{"formula": "LuSc3In4", "sg": "I4/mmm", "xc": "HSE", "speed of sound (longitudinal, polycrystalline) [km/s]": 4.251, "polycrystalline shear wave velocity [km/s]": 2.446, "Debye temperature ΘD from the average sound velocity [K]": 284.2}
{"formula": "Nb2MoZn", "sg": "P4/mmm", "case": "[110] axis strained uniaxially by -2.25%", "xc": "PBEsol+SOC", "density of states N(E) averaged over approximately EF ± 0.2 eV [states/eV per atom]": 0.491}
{"formula": "Ga4P3As", "sg": "P3m1", "xc": "SevenNet-l3i5+D3(BJ) (machine-learned potential)", "remark": "without LO-TO splitting", "ω_max(Γ) [cm⁻¹]": 343}
{"formula": "Sr2NiCu", "sg": "Amm2", "xc": "GGA-PBEsol", "enthalpy of formation [eV/atom]": 0.00}